Calculations on migration of the Hf interstitial in bixbyite scandia (charge state +2, unpaired electrons: 2) with r2SCAN yield a migration barrier for 3D diffusion of 2.31 eV.

Calculations on migration of the Pd interstitial in wurtzite beryllium oxide (charge state +2) with r2SCAN yield a migration barrier for 3D diffusion of 1.06 eV.

With r2SCAN, we obtain for Ga-vacancy-assisted migration of Ga-site Ti in β-gallium(III) oxide (charge state -2) a migration barrier height along [0 1 0] of 2.47 eV, a highest TS energy among impurity hops of 2.47 eV, a diffusion barrier in the (0 0 1) plane (upper limit) of 3.11 eV and an upper bound for the barrier height of long-range 3-D migration of 3.68 eV.

Calculations on Ta migration by the interstitial mechanism in GaAs (space group F-43m) (zinc-blende, charge +2, unpaired electrons: 3) with r2SCAN (remark: If the spin changes on the way, to 1 unpaired electrons, the barrier in r2SCAN could be as low as 1.73 eV) yield a migration barrier for 3D diffusion of 1.83 eV.

Calculations on Ni migration by the interstitial mechanism in SiC (3C, charge 0) with r2SCAN (remark: this method missed its lab check) yield an activation energy for 3D migration of 2.40 eV.

With RPA+ on HSE06's orbitals, we obtain for O-vacancy-assisted migration of O-site C in corundum aluminum oxide (charge state 0) (remark: this method missed its lab check) an activation energy for 3D migration of 2.99 eV.

Calculations on vacancy-mediated Ba self-diffusion in Ba5Sb3F (space group I4/mcm, #140) (ion charge: 2, path: the easiest) with r2SCAN+rVV10 on a learned potential's paths yield a migration barrier of 0.74 eV.

Calculations on K migration by the interstitial mechanism in BN (hexagonal, charge +1) with CCSD(T) embedded in RPA+ (remark: this method missed its lab check) yield a migration energy within the (0 0 1) plane of 0.17 eV.